Relaxed structures from a DFT study of Mg on Si's site at the Si core of the basal 30° Shockley partial in SiC (P63mc)

They can include metastable forms and reference structures, such as a clean host or a free molecule. Learned potentials proposed many of the starting structures, and made any amorphous part.

The defect in the dipole's cell (C448MgSi447), relaxed in r2SCAN:
896
Lattice="19.1785 -20.1684 -0.681 18.2296 20.1684 0.7312 0 0 12.3107" pbc="T T T"
C 20.718 -0.311 0.025
Si 11.869 0.266 0.048
Si 17.146 0.312 0.037
Si 20.815 -2.203 0.137
C 15.397 -0.33 0.091
C 17.271 -17.957 0.188
Si 20.836 -17.333 0.192
C 20.888 -15.443 0.246
C 20.894 -5.353 0.24
Si 19.104 -4.729 0.229
C 19.049 -2.833 0.161
C 24.393 -2.796 0.158
Si 15.49 -2.219 0.195
Si 26.188 -2.201 0.218
C 15.554 -15.433 0.283
Si 19.115 -14.809 0.257
C 19.141 -12.913 0.289
C 24.501 -12.929 0.311
Si 15.588 -12.286 0.324
Si 20.926 -12.29 0.289
C 15.592 -10.402 0.325
C 20.931 -10.399 0.3
Si 17.37 -9.771 0.301
Si 22.714 -9.765 0.319
C 17.361 -7.879 0.283
C 22.704 -7.863 0.312
Si 15.582 -7.26 0.299
Si 20.918 -7.245 0.281
C 15.561 -5.375 0.272
C 26.265 -5.331 0.332
Si 13.781 -4.755 0.312
Si 24.469 -4.702 0.266
C 13.742 -2.862 0.277
Si 10.25 -2.317 0.338
C 13.807 -12.9 0.365
C 10.256 -10.391 0.43
C 26.287 -10.407 0.379
Si 12.037 -9.773 0.377
Si 28.071 -9.767 0.446
C 12.033 -7.892 0.357
Si 10.253 -7.284 0.419
Si 26.28 -7.225 0.377
C 10.25 -5.413 0.422
C 30.02 -2.873 0.431
C 28.065 -7.858 0.469
Si 8.479 -4.784 0.496
Si 29.905 -4.693 0.511
C 8.487 -2.906 0.535
C 31.684 -5.368 0.59
Si 4.999 -2.221 0.649
Si 8.667 0.248 0.591
C 3.223 -2.845 0.664
Si 31.725 -2.223 0.665
C 5.074 -0.328 0.747
C 31.846 -0.303 0.824
Si 3.325 0.312 0.775
Si 35.42 0.318 0.833
Si 30.122 0.369 0.917
C 3.426 2.202 0.871
Si 7.05 2.787 0.936
C 8.848 2.114 0.988
C 30.219 2.263 1.011
Si 33.744 2.845 0.958
C 7.09 4.684 0.993
Si 5.304 5.337 0.961
Si 7.112 7.86 1.037
Si 10.698 5.297 1.121
Si 32.024 5.381 1.068
C 10.69 7.21 1.121
Si 28.502 2.94 1.163
C 28.478 4.798 1.171
C 26.708 7.295 1.238
Si 12.472 7.855 1.204
Si 28.487 7.907 1.176
C 12.465 9.753 1.213
Si 24.925 10.401 1.23
C 24.929 12.281 1.224
Si 12.475 12.921 1.244
C 24.994 2.268 1.339
C 12.498 4.683 1.259
C 23.18 4.757 1.332
Si 16.076 5.35 1.33
Si 21.4 5.377 1.349
Si 26.706 5.421 1.253
C 16.053 7.245 1.284
C 21.383 7.266 1.314
Si 17.827 7.877 1.306
Si 23.151 7.9 1.289
C 17.819 9.765 1.293
C 23.15 9.777 1.268
Si 14.249 10.389 1.26
Si 19.596 10.401 1.294
C 14.258 12.284 1.278
C 19.605 12.292 1.299
Si 17.828 12.915 1.307
Si 23.159 12.91 1.271
C 17.857 14.804 1.336
C 23.176 14.792 1.3
Si 16.082 15.437 1.334
Si 21.411 15.431 1.336
C 14.342 2.189 1.426
C 19.707 2.216 1.437
Si 12.524 2.786 1.355
Si 17.917 2.838 1.433
Si 23.212 2.873 1.387
C 17.866 4.726 1.363
C 16.14 17.333 1.394
Si 17.924 17.961 1.413
C 23.375 -0.294 1.55
Si 19.808 0.32 1.545
Si 25.098 0.385 1.487
C 18.003 19.859 1.491
C 18.061 -0.321 1.581
Si 14.453 0.299 1.603
C 19.932 -17.959 1.716
Si 18.168 -17.329 1.735
C 16.392 -2.846 1.734
C 21.723 -2.819 1.698
Si 18.148 -2.211 1.689
Si 23.499 -2.194 1.693
C 12.664 -0.352 1.696
C 18.216 -15.439 1.79
Si 16.449 -14.804 1.822
Si 21.793 -14.816 1.794
C 21.818 -12.917 1.825
Si 18.253 -12.289 1.833
Si 23.607 -12.295 1.847
C 18.259 -10.401 1.838
Si 20.039 -9.768 1.836
C 14.693 -7.88 1.847
C 20.029 -7.872 1.822
Si 18.248 -7.253 1.815
C 18.223 -5.364 1.78
C 23.578 -5.334 1.813
Si 16.44 -4.739 1.793
Si 21.781 -4.719 1.774
C 26.97 -2.809 1.764
Si 12.828 -2.233 1.809
C 16.471 -12.911 1.854
Si 12.925 -12.273 1.914
C 12.926 -10.397 1.907
C 23.608 -10.399 1.865
Si 14.703 -9.77 1.867
Si 25.393 -9.762 1.908
C 25.384 -7.855 1.912
Si 12.913 -7.265 1.884
Si 23.598 -7.232 1.855
C 12.894 -5.379 1.868
Si 11.114 -4.757 1.944
Si 27.15 -4.655 1.88
Si 9.364 -9.772 1.977
C 9.362 -7.898 1.963
Si 7.589 -7.275 2.023
Si 28.963 -7.2 2.026
C 7.599 -5.4 2.046
C 28.967 -5.293 2.036
C 11.067 -2.832 1.951
Si 5.839 -4.749 2.105
Si 7.666 -2.259 2.117
Mg 28.983 -2.227 2.133
Si 32.579 -4.724 2.151
C 5.878 -2.856 2.162
C 32.633 -2.826 2.217
Si 2.349 -2.209 2.213
C 7.827 -0.367 2.195
Si 34.424 -2.208 2.257
C 2.42 -0.314 2.291
Si 0.667 0.318 2.312
Si 6.026 0.287 2.276
C 34.513 -0.307 2.355
C 29.189 -0.12 2.419
Si 32.751 0.322 2.388
C 6.126 2.174 2.443
Si 4.344 2.819 2.427
C 32.845 2.22 2.49
C 4.395 4.712 2.485
Si 9.781 2.727 2.619
Si 31.104 2.875 2.564
C 9.792 4.644 2.624
C 31.127 4.76 2.613
Si 8.001 5.309 2.557
C 8.008 7.22 2.581
Si 9.793 7.85 2.649
C 27.574 2.366 2.73
Si 29.372 5.418 2.696
C 29.374 7.293 2.704
C 9.787 9.753 2.674
Si 11.567 10.397 2.742
Si 27.622 0.561 2.772
C 25.817 4.804 2.813
Si 13.395 5.33 2.8
C 13.376 7.23 2.759
C 24.04 7.287 2.827
Si 15.154 7.866 2.811
Si 20.491 7.887 2.85
Si 25.815 7.907 2.783
C 15.145 9.756 2.806
C 20.486 9.771 2.832
C 25.815 9.778 2.761
Si 16.925 10.395 2.829
Si 22.261 10.405 2.812
C 11.566 12.301 2.766
C 16.935 12.29 2.841
C 22.269 12.291 2.812
Si 15.153 12.916 2.827
Si 20.495 12.916 2.839
C 11.608 2.135 2.897
C 22.355 2.231 2.945
Si 25.816 2.944 2.858
C 15.192 4.713 2.87
C 20.527 4.737 2.901
Si 18.743 5.362 2.895
Si 24.043 5.408 2.856
C 18.721 7.255 2.853
C 15.183 14.807 2.857
C 20.519 14.801 2.869
Si 18.75 15.436 2.885
C 18.8 17.329 2.941
C 17.039 2.206 2.981
Si 15.239 2.825 2.954
Si 20.572 2.849 2.963
C 15.405 -0.334 3.135
C 20.703 -0.312 3.101
C 26.037 -0.255 3.069
Si 17.151 0.311 3.094
Si 22.448 0.336 3.065
C 19.046 -2.833 3.242
Si 20.81 -2.203 3.219
C 17.27 -17.956 3.263
Si 20.837 -17.334 3.267
C 20.888 -15.443 3.323
Si 19.115 -14.809 3.334
C 15.562 -5.376 3.346
C 20.892 -5.353 3.32
Si 19.103 -4.73 3.308
C 13.742 -2.867 3.334
C 24.404 -2.788 3.286
Si 15.491 -2.222 3.26
Si 26.209 -2.176 3.267
Si 11.793 0.256 3.297
C 15.553 -15.432 3.36
C 13.807 -12.898 3.442
C 19.141 -12.913 3.366
C 24.499 -12.925 3.388
Si 15.587 -12.285 3.4
Si 20.926 -12.29 3.366
C 15.592 -10.402 3.399
C 20.931 -10.399 3.377
Si 17.37 -9.771 3.378
Si 22.714 -9.765 3.397
C 12.033 -7.892 3.434
C 17.361 -7.879 3.359
C 22.703 -7.864 3.39
Si 15.583 -7.26 3.376
Si 20.918 -7.245 3.359
C 26.27 -5.316 3.43
Si 13.782 -4.757 3.385
Si 24.473 -4.695 3.355
C 10.257 -10.389 3.507
C 26.287 -10.406 3.457
Si 12.037 -9.772 3.453
Si 28.071 -9.765 3.521
C 28.065 -7.855 3.544
Si 10.253 -7.285 3.487
Si 26.282 -7.216 3.463
C 10.248 -5.416 3.493
Si 8.477 -4.79 3.585
Si 29.909 -4.662 3.63
C 8.475 -2.917 3.646
Si 10.229 -2.316 3.598
C 31.681 -5.358 3.666
C 3.223 -2.844 3.735
Si 5.001 -2.221 3.718
C 30.05 -2.84 3.839
Si 31.751 -2.207 3.788
C 5.084 -0.327 3.79
Si 3.329 0.311 3.831
Si 8.595 0.263 3.841
C 31.842 -0.286 3.914
Si 35.419 0.32 3.906
C 3.428 2.201 3.945
Si 30.1 0.397 3.985
Si 7.036 2.803 4.021
Si 33.742 2.847 4.033
Si 5.3 5.342 4.04
C 8.813 2.138 4.085
C 30.209 2.279 4.118
C 7.082 4.694 4.073
Si 32.023 5.382 4.147
Si 7.112 7.86 4.114
C 10.219 -0.507 4.161
Si 10.7 5.298 4.195
C 10.691 7.21 4.197
Si 28.483 2.955 4.254
C 12.504 4.688 4.33
C 28.48 4.815 4.25
Si 26.706 5.427 4.332
C 26.707 7.3 4.316
Si 12.473 7.854 4.281
Si 28.486 7.91 4.253
C 12.465 9.753 4.29
C 23.149 9.779 4.347
Si 14.248 10.391 4.337
Si 24.926 10.403 4.308
C 24.93 12.282 4.301
Si 12.473 12.927 4.318
Si 23.159 12.91 4.346
C 24.983 2.264 4.417
Si 12.537 2.797 4.427
C 17.864 4.725 4.442
C 23.177 4.758 4.411
Si 16.075 5.349 4.408
Si 21.399 5.377 4.428
C 16.052 7.244 4.362
C 21.383 7.267 4.392
Si 17.826 7.877 4.384
Si 23.15 7.902 4.368
C 17.819 9.765 4.371
Si 19.595 10.401 4.372
C 14.256 12.288 4.356
C 19.605 12.292 4.378
Si 17.828 12.916 4.385
C 17.857 14.805 4.415
C 23.176 14.792 4.373
Si 16.082 15.439 4.411
Si 21.411 15.432 4.411
C 14.359 2.191 4.498
C 19.704 2.215 4.517
Si 17.914 2.836 4.512
Si 23.21 2.872 4.467
C 16.139 17.335 4.47
Si 17.924 17.962 4.489
C 23.344 -0.29 4.615
Si 19.798 0.32 4.624
Si 25.074 0.37 4.557
C 18.002 19.859 4.568
C 18.043 -0.32 4.661
Si 14.538 0.298 4.666
C 19.935 -17.96 4.793
Si 18.169 -17.33 4.811
C 16.381 -2.842 4.813
C 21.715 -2.822 4.781
Si 18.14 -2.21 4.768
Si 23.483 -2.184 4.777
C 12.849 -0.367 4.753
C 18.216 -15.439 4.868
Si 16.449 -14.804 4.899
Si 21.79 -14.812 4.872
C 16.47 -12.91 4.931
C 21.817 -12.915 4.903
Si 18.253 -12.289 4.91
Si 23.606 -12.295 4.925
C 18.258 -10.401 4.916
C 23.608 -10.399 4.943
Si 14.708 -9.775 4.944
Si 20.038 -9.769 4.913
C 14.705 -7.892 4.924
C 20.027 -7.872 4.899
Si 18.245 -7.253 4.893
Si 23.596 -7.234 4.933
C 12.927 -5.418 4.945
C 18.219 -5.364 4.858
C 23.574 -5.339 4.892
Si 16.435 -4.737 4.871
Si 21.778 -4.72 4.853
C 27.201 -2.739 4.883
Si 12.873 -2.26 4.882
Si 12.926 -12.269 4.992
C 12.928 -10.394 4.985
Si 25.393 -9.763 4.987
C 9.366 -7.89 5.042
C 25.384 -7.854 4.992
Si 12.93 -7.285 4.961
Si 11.154 -4.837 5.019
Si 27.191 -4.669 4.966
C 11.168 -3.008 5.021
Si 9.366 -9.769 5.056
Si 7.588 -7.276 5.103
Si 28.963 -7.223 5.102
C 7.591 -5.405 5.126
C 28.969 -5.329 5.119
Si 5.829 -4.755 5.183
Si 32.586 -4.715 5.225
C 5.845 -2.87 5.242
Si 7.603 -2.251 5.199
Si 29.062 -2.168 5.207
C 32.679 -2.819 5.312
Si 2.357 -2.209 5.29
Si 34.449 -2.203 5.344
C 7.616 -0.358 5.295
C 2.439 -0.313 5.366
C 34.525 -0.302 5.431
Si 0.675 0.317 5.388
Si 5.929 0.303 5.367
C 29.157 -0.25 5.492
Si 32.768 0.333 5.456
C 6.101 2.188 5.523
Si 4.334 2.831 5.507
C 32.85 2.227 5.569
Si 31.106 2.883 5.644
C 4.388 4.72 5.562
Si 8.003 5.31 5.633
Si 9.8 2.74 5.686
C 9.797 4.652 5.701
C 31.13 4.766 5.695
C 8.008 7.22 5.659
Si 9.793 7.85 5.726
C 27.587 2.378 5.791
Si 29.376 5.43 5.771
C 13.375 7.228 5.838
C 29.377 7.301 5.781
C 9.787 9.754 5.751
C 25.816 9.782 5.84
Si 11.569 10.395 5.818
C 11.569 12.3 5.843
C 10.245 -0.515 5.9
Si 25.832 2.935 5.92
C 25.819 4.802 5.889
Si 13.393 5.327 5.881
Si 24.047 5.406 5.933
C 18.721 7.256 5.93
C 24.041 7.287 5.904
Si 15.153 7.867 5.889
Si 20.492 7.887 5.928
Si 25.815 7.91 5.861
C 15.144 9.758 5.883
C 20.487 9.771 5.91
Si 16.924 10.395 5.906
Si 22.261 10.406 5.89
C 16.934 12.29 5.919
C 22.27 12.293 5.89
Si 15.153 12.917 5.904
Si 20.496 12.917 5.917
C 15.184 14.807 5.935
C 20.521 14.803 5.946
C 11.639 2.154 5.957
C 22.355 2.232 6.026
Si 15.235 2.824 6.035
Si 20.573 2.849 6.042
C 15.19 4.712 5.951
C 20.527 4.737 5.979
Si 18.743 5.363 5.973
Si 18.752 15.437 5.962
C 18.803 17.332 6.019
C 25.947 -0.285 6.08
Si 22.447 0.336 6.139
Si 27.591 0.552 6.139
C 17.036 2.206 6.064
C 15.397 -0.33 6.247
C 20.703 -0.312 6.181
Si 11.869 0.266 6.203
Si 17.147 0.312 6.193
C 17.273 -17.955 6.342
Si 20.836 -17.333 6.347
C 19.043 -2.834 6.319
C 24.427 -2.801 6.342
Si 20.807 -2.203 6.297
Si 26.214 -2.155 6.345
C 15.554 -15.431 6.439
C 20.887 -15.443 6.401
Si 19.115 -14.809 6.412
C 19.14 -12.914 6.444
Si 20.926 -12.291 6.444
C 17.36 -7.879 6.439
Si 20.916 -7.247 6.437
C 15.561 -5.375 6.428
C 20.89 -5.355 6.398
Si 19.101 -4.73 6.386
Si 24.471 -4.702 6.428
C 13.741 -2.862 6.432
Si 15.489 -2.219 6.351
C 13.807 -12.897 6.522
C 24.501 -12.929 6.466
Si 15.587 -12.285 6.48
C 15.592 -10.402 6.48
C 20.93 -10.399 6.455
C 26.287 -10.408 6.534
Si 12.037 -9.771 6.532
Si 17.37 -9.771 6.456
Si 22.713 -9.765 6.475
C 12.033 -7.891 6.512
C 22.702 -7.865 6.468
Si 15.582 -7.26 6.454
Si 26.283 -7.216 6.539
C 26.276 -5.303 6.504
Si 13.781 -4.755 6.468
Si 10.25 -2.317 6.493
C 10.257 -10.389 6.585
Si 28.07 -9.77 6.6
C 28.064 -7.861 6.623
Si 10.253 -7.284 6.574
C 10.25 -5.413 6.578
C 31.673 -5.344 6.741
Si 8.479 -4.784 6.651
Si 29.891 -4.692 6.682
C 8.487 -2.906 6.691
Si 8.667 0.248 6.747
C 3.224 -2.844 6.818
C 29.939 -2.791 6.772
Si 5 -2.221 6.804
Si 31.76 -2.198 6.836
C 5.074 -0.328 6.902
Si 3.325 0.312 6.929
C 31.881 -0.294 6.98
Si 35.422 0.321 6.984
Si 30.151 0.351 7.046
C 3.425 2.202 7.025
C 8.848 2.114 7.144
Si 7.05 2.787 7.091
Si 33.745 2.847 7.111
C 7.09 4.684 7.149
Si 5.303 5.337 7.117
C 30.206 2.252 7.178
Si 32.024 5.384 7.226
Si 7.112 7.859 7.192
Si 28.488 2.978 7.304
C 28.491 4.831 7.325
Si 10.698 5.297 7.276
C 10.691 7.21 7.276
Si 28.488 7.909 7.333
C 12.498 4.683 7.414
Si 26.71 5.426 7.405
C 16.053 7.246 7.44
C 26.708 7.3 7.393
Si 12.472 7.854 7.359
Si 23.152 7.9 7.445
C 12.465 9.753 7.367
C 17.819 9.765 7.448
C 23.15 9.777 7.425
Si 14.247 10.392 7.414
Si 19.596 10.401 7.449
Si 24.926 10.402 7.387
C 14.253 12.292 7.433
C 24.93 12.281 7.38
Si 12.47 12.928 7.395
Si 23.159 12.91 7.426
C 24.998 2.253 7.491
Si 12.524 2.786 7.511
Si 23.22 2.868 7.542
C 17.866 4.726 7.519
C 23.182 4.754 7.488
Si 16.076 5.351 7.486
Si 21.402 5.375 7.506
C 21.384 7.265 7.469
Si 17.827 7.878 7.462
C 19.605 12.292 7.455
Si 17.828 12.916 7.462
C 17.857 14.805 7.492
C 23.176 14.792 7.456
Si 16.084 15.439 7.488
Si 21.412 15.432 7.491
Si 25.074 0.353 7.622
C 14.342 2.189 7.581
C 19.706 2.216 7.595
Si 17.916 2.838 7.59
C 16.15 17.335 7.555
Si 17.931 17.962 7.571
C 18.005 19.86 7.645
C 18.061 -0.321 7.739
C 23.347 -0.298 7.704
Si 19.807 0.321 7.704
Si 18.144 -2.211 7.845
Si 23.5 -2.191 7.848
Si 14.453 0.299 7.759
C 19.932 -17.959 7.872
Si 18.169 -17.329 7.89
C 18.216 -15.439 7.946
Si 21.793 -14.816 7.949
C 18.221 -5.365 7.936
Si 16.439 -4.739 7.949
Si 21.778 -4.722 7.929
C 16.389 -2.846 7.89
C 21.725 -2.824 7.853
C 12.664 -0.352 7.852
Si 16.45 -14.804 7.977
C 16.471 -12.912 8.009
C 21.818 -12.918 7.981
Si 18.253 -12.29 7.988
Si 23.606 -12.296 8.002
C 18.259 -10.402 7.994
C 23.608 -10.4 8.02
Si 14.703 -9.769 8.022
Si 20.038 -9.769 7.991
C 14.694 -7.88 8.002
C 20.027 -7.873 7.977
Si 12.913 -7.265 8.039
Si 18.246 -7.253 7.971
Si 23.595 -7.235 8.01
C 12.894 -5.379 8.023
C 23.575 -5.338 7.969
Si 27.19 -4.663 8.048
C 27.2 -2.721 7.965
Si 12.828 -2.234 7.964
Si 12.926 -12.27 8.071
C 12.927 -10.395 8.063
Si 9.364 -9.773 8.133
Si 25.393 -9.764 8.063
C 9.363 -7.899 8.119
C 25.383 -7.854 8.066
Si 11.114 -4.757 8.1
C 11.067 -2.832 8.107
Si 7.59 -7.275 8.179
Si 28.963 -7.227 8.178
C 7.599 -5.401 8.201
C 28.973 -5.322 8.19
Si 5.839 -4.749 8.26
Si 32.581 -4.722 8.306
C 5.878 -2.856 8.318
Si 7.666 -2.259 8.272
Si 29.054 -2.168 8.283
C 32.642 -2.824 8.375
Si 2.353 -2.209 8.369
Si 34.44 -2.205 8.416
C 7.827 -0.367 8.35
C 2.421 -0.314 8.446
Si 6.026 0.287 8.431
C 34.527 -0.306 8.512
Si 0.667 0.318 8.467
Si 32.773 0.326 8.543
Si 27.645 0.549 8.521
C 29.28 -0.287 8.588
C 6.126 2.174 8.598
C 32.852 2.22 8.645
Si 4.344 2.819 8.582
C 4.394 4.712 8.64
Si 31.107 2.867 8.713
Si 8.001 5.308 8.712
C 8.008 7.218 8.736
Si 9.781 2.727 8.774
C 9.792 4.644 8.779
C 31.129 4.755 8.77
Si 9.793 7.849 8.804
C 9.787 9.752 8.829
C 27.623 2.371 8.871
Si 29.377 5.422 8.853
C 13.376 7.23 8.914
C 29.377 7.297 8.864
Si 25.817 7.906 8.938
C 25.816 9.778 8.918
Si 11.569 10.394 8.896
C 11.569 12.301 8.92
Si 25.854 2.925 8.992
C 15.192 4.713 9.025
C 25.829 4.793 8.964
Si 13.395 5.33 8.955
Si 24.053 5.401 9.009
C 18.722 7.255 9.008
C 24.044 7.283 8.982
Si 15.153 7.867 8.966
Si 20.492 7.886 9.005
C 15.144 9.759 8.96
C 20.487 9.771 8.987
Si 16.924 10.396 8.984
Si 22.261 10.404 8.968
C 16.933 12.291 8.996
C 22.269 12.29 8.968
Si 15.152 12.917 8.982
Si 20.496 12.916 8.994
C 15.181 14.809 9.012
C 20.52 14.801 9.024
Si 18.752 15.436 9.04
C 11.608 2.135 9.053
C 17.038 2.206 9.138
C 22.36 2.23 9.102
Si 15.239 2.824 9.109
Si 20.575 2.848 9.119
C 20.528 4.736 9.057
Si 18.744 5.362 9.05
C 18.806 17.33 9.098
C 26.068 -0.249 9.19
Si 22.455 0.336 9.222
C 15.405 -0.334 9.292
C 20.709 -0.312 9.264
Si 17.151 0.311 9.252
C 17.273 -17.957 9.42
Si 20.837 -17.334 9.423
C 19.044 -2.834 9.395
C 24.441 -2.791 9.415
Si 15.49 -2.222 9.416
Si 20.808 -2.204 9.37
Si 26.238 -2.144 9.444
C 15.555 -15.433 9.516
C 20.888 -15.443 9.479
Si 19.115 -14.81 9.49
C 19.141 -12.914 9.522
C 24.499 -12.927 9.543
Si 20.926 -12.291 9.521
C 20.93 -10.4 9.533
Si 17.37 -9.771 9.533
C 17.361 -7.879 9.515
C 22.701 -7.866 9.545
Si 15.582 -7.261 9.532
Si 20.916 -7.247 9.514
C 15.561 -5.376 9.503
C 20.89 -5.356 9.474
Si 13.782 -4.757 9.541
Si 19.101 -4.73 9.463
Si 24.476 -4.699 9.504
C 13.742 -2.867 9.49
Si 11.793 0.255 9.452
C 13.807 -12.899 9.597
Si 15.588 -12.285 9.556
C 15.592 -10.402 9.555
C 26.287 -10.41 9.611
Si 12.037 -9.773 9.609
Si 22.713 -9.767 9.552
C 12.033 -7.892 9.59
Si 10.253 -7.285 9.642
Si 26.282 -7.22 9.614
C 10.248 -5.416 9.648
C 26.275 -5.308 9.575
C 10.257 -10.391 9.664
Si 28.07 -9.772 9.676
C 28.063 -7.865 9.697
Si 8.477 -4.79 9.74
C 31.673 -5.35 9.822
Si 29.889 -4.707 9.765
C 8.475 -2.917 9.801
C 29.931 -2.809 9.801
Si 10.229 -2.316 9.754
C 3.225 -2.844 9.891
Si 5.002 -2.221 9.874
Si 31.754 -2.205 9.922
C 5.084 -0.327 9.946
Si 3.329 0.311 9.987
Si 8.594 0.263 9.996
C 31.878 -0.3 10.072
Si 30.146 0.349 10.12
Si 35.423 0.319 10.067
C 3.428 2.201 10.1
C 8.813 2.138 10.24
Si 7.036 2.802 10.176
Si 33.746 2.845 10.19
C 7.082 4.694 10.228
Si 5.3 5.342 10.195
C 10.219 -0.507 10.316
C 30.221 2.24 10.259
Si 32.025 5.381 10.3
Si 7.111 7.857 10.269
Si 28.506 2.937 10.376
C 28.488 4.8 10.41
Si 10.7 5.297 10.35
C 10.691 7.21 10.352
Si 12.473 7.853 10.436
Si 28.488 7.907 10.412
C 12.465 9.752 10.445
C 12.504 4.688 10.485
Si 26.713 5.417 10.482
C 16.053 7.244 10.517
C 21.385 7.265 10.547
C 26.71 7.293 10.471
Si 17.826 7.877 10.539
Si 23.153 7.898 10.522
C 17.819 9.765 10.525
C 23.15 9.776 10.502
Si 14.248 10.391 10.492
Si 19.596 10.4 10.527
Si 24.926 10.401 10.463
C 14.254 12.291 10.511
C 19.605 12.292 10.533
C 24.93 12.282 10.457
Si 12.47 12.924 10.477
Si 17.828 12.916 10.54
Si 23.159 12.91 10.502
C 23.177 14.792 10.529
C 25.004 2.267 10.564
Si 12.537 2.797 10.582
Si 23.22 2.871 10.617
C 17.865 4.724 10.597
C 23.184 4.755 10.564
Si 16.075 5.349 10.563
Si 21.403 5.376 10.582
C 17.857 14.804 10.569
Si 16.084 15.438 10.567
Si 21.412 15.432 10.566
C 16.148 17.334 10.624
Si 17.93 17.962 10.645
Si 25.117 0.384 10.682
C 14.358 2.191 10.653
C 19.705 2.215 10.672
Si 17.914 2.836 10.667
C 18.004 19.859 10.726
C 18.046 -0.32 10.819
C 23.385 -0.293 10.777
Si 14.537 0.298 10.822
Si 19.802 0.32 10.783
C 19.935 -17.961 10.95
C 21.719 -2.82 10.92
Si 18.141 -2.21 10.923
Si 23.491 -2.191 10.915
C 12.848 -0.367 10.908
Si 18.17 -17.331 10.969
C 18.217 -15.44 11.024
Si 21.79 -14.812 11.028
Si 18.245 -7.253 11.049
C 18.22 -5.363 11.014
C 23.574 -5.34 11.04
Si 16.435 -4.737 11.027
Si 21.779 -4.72 11.003
C 16.382 -2.842 10.968
C 27.185 -2.743 11.046
Si 12.873 -2.26 11.038
Si 16.45 -14.805 11.055
C 16.471 -12.911 11.087
C 21.816 -12.916 11.059
Si 12.926 -12.273 11.148
Si 18.253 -12.289 11.066
Si 23.606 -12.296 11.081
C 12.927 -10.397 11.14
C 18.258 -10.401 11.071
C 23.607 -10.401 11.098
Si 14.707 -9.776 11.1
Si 20.038 -9.769 11.069
Si 25.392 -9.766 11.139
C 14.704 -7.893 11.08
C 20.027 -7.872 11.055
C 25.382 -7.86 11.14
Si 12.93 -7.285 11.117
Si 23.596 -7.236 11.085
C 12.927 -5.418 11.101
Si 27.184 -4.679 11.127
Si 9.365 -9.769 11.211
C 9.365 -7.891 11.197
Si 11.154 -4.837 11.174
C 11.168 -3.008 11.176
Si 7.588 -7.277 11.258
Si 28.961 -7.231 11.256
C 7.591 -5.405 11.281
C 28.965 -5.341 11.261
Si 5.829 -4.755 11.339
Si 32.584 -4.722 11.389
C 5.846 -2.87 11.397
C 32.669 -2.826 11.442
Si 7.603 -2.251 11.354
Si 2.357 -2.209 11.446
Si 29.049 -2.215 11.355
Si 34.444 -2.207 11.488
C 7.616 -0.358 11.45
C 2.439 -0.314 11.523
Si 0.675 0.316 11.545
Si 5.929 0.303 11.522
C 29.181 -0.29 11.606
C 34.526 -0.307 11.592
Si 32.769 0.322 11.624
C 6.101 2.188 11.678
C 32.854 2.219 11.724
Si 4.334 2.831 11.662
C 4.388 4.719 11.718
Si 9.8 2.74 11.842
Si 31.114 2.875 11.789
C 31.132 4.76 11.843
Si 8.003 5.31 11.789
C 8.008 7.219 11.814
Si 27.625 0.516 11.935
C 27.603 2.324 11.947
C 9.797 4.651 11.856
Si 29.376 5.416 11.928
C 29.376 7.291 11.941
Si 9.793 7.849 11.883
C 9.787 9.752 11.907
C 25.828 4.789 12.044
Si 13.393 5.327 12.036
C 13.374 7.228 11.993
Si 15.153 7.866 12.043
Si 25.818 7.906 12.015
C 15.144 9.757 12.037
C 25.817 9.778 11.995
Si 11.569 10.393 11.974
Si 22.261 10.405 12.045
C 11.569 12.296 11.999
C 22.27 12.292 12.045
C 10.245 -0.515 12.055
C 11.639 2.154 12.112
Si 25.832 2.926 12.079
C 15.19 4.712 12.106
C 20.529 4.736 12.133
Si 18.744 5.362 12.127
Si 24.05 5.401 12.087
C 18.722 7.255 12.085
C 24.044 7.282 12.06
Si 20.492 7.887 12.082
C 20.487 9.771 12.064
Si 16.925 10.395 12.061
C 16.934 12.289 12.073
Si 15.153 12.915 12.061
Si 20.496 12.916 12.072
C 15.184 14.805 12.088
C 20.521 14.802 12.101
Si 18.752 15.436 12.118
C 17.036 2.206 12.219
C 22.362 2.23 12.177
Si 15.235 2.824 12.19
Si 20.576 2.848 12.195
C 18.804 17.331 12.175
C 26.045 -0.272 12.305
Si 22.468 0.336 12.295
